First-principles data

a test of r2SCAN+U's magnetic order (no splitting calculated) run on CuO (R-3c) (remark: not an altermagnet) finished: mean altermagnetic spin-splitting energy calculated with the HSE06 hybrid functional = 0.000 eV
a test of r2SCAN+rVV10's magnetic order (no splitting calculated) run on Br4CoCs2 (Pnma) finished: mean altermagnetic spin-splitting energy calculated with the HSE06 hybrid functional = 0.000 eV